Simulation summary

formula  system  theory  remark  result
a free-standing (111) film of 4 cation layers cut from polar orthorhombic (Pca21) HfO2  polar axis c, with 1 × (OH⁻ added on the positive face and H⁺ added on the negative face) per 45 Å² cell  r²SCAN+rVV10  not checked against measurements; sensitive to the arrangement of H  vacuum level at the polarization's positive face minus that at its negative face 0.43 eV; change in ionisation energy from the bare film (from the bulk band edge, mean of both faces) -0.59 eV
isolated slab with 8 metal-atom layers built from bulk ferroelectric Pca21 ZrO2 in the (011) orientation  biaxially strained by -1.5%, positive and negative faces capped with OH⁻ and H⁺ respectively, 1 of each per 37 Å² cell, polar axis [001]  r²SCAN on r²SCAN+rVV10 geometries  not checked against measurements; sensitive to the arrangement of H  vacuum level at the polarization's positive face minus that at its negative face 0.89 eV
isolated slab with 5 metal-atom layers built from bulk ferroelectric Pca21 Hf0.5Zr0.5O2 in the (111) orientation  polar axis c, Hf and Zr in alternate planes, with 1 × (O²⁻ added on the positive face and O²⁻ taken off on the negative face) per 45 Å² cell  PBEsol on r²SCAN+rVV10 geometries  not checked against measurements; it may have no barrier to the lower form; only metastable  vacuum level at the polarization's positive face minus that at its negative face 2.69 eV